Calculated properties

[harmonic transition-state theory on rev-vdW-DF2] the reaction RhF6* → RhF5* + F* on Rh(111) precovered with 6.0 CH3 per nm², 1.01 nm² cell (remark: this method missed its lab check on clean surfaces' barriers; the search may have missed a lower arrangement of the layer; may be too fast, as any rise to the separated fragments isn't counted): log10(k_f/s⁻¹) at 200 °C = 6.3, log10(k_f/s⁻¹) at 300 °C = 7.4, log10(k_f/s⁻¹) at 400 °C = 8.2
[CCSD(T)//ωB97X-D3(BJ)] the gas-phase dissociative electron attachment e⁻ + SiF3(NHtBu) → SiF3⁻ + NHtBu (remark: not checked against measurements): 0 K thermochemical limit for the reaction = 2.54 eV